amorphous InGaZnO4 (cooled at 270 K/ps), O atom (bonded to 2 In and 1 Zn; 2.90 Å from the defect) (the lower in coupling of 2 such) at an O vacancy (charge 0; the missing O was bonded to 1 In, 2 Ga and 1 Zn; nearest metals In at 1.2 Å, Ga at 1.7 Å, Ga at 2.3 Å, Zn at 2.6 Å and In at 3.6 Å) by HSE06 on r2SCAN geometries (remark: such values missed their lab check; a learned potential made the glass) -> ¹⁷O NMR quadrupolar coupling parameter C_Q 4.96 MHz